Ga(IO3)3 (space group P63), wavelength: 1064; at 1064 nm, r2SCAN carried to HSE06's gap by Miller's rule; largest phase-matched effective d at 1064 nm: 5.13 pm/V; phase-matched d²/n³ at 1064 nm: 3.71 pm²/V²; powder's d at 1064 nm: 8.355 pm/V; largest d for like polarisations at 1064 nm: 10.01 pm/V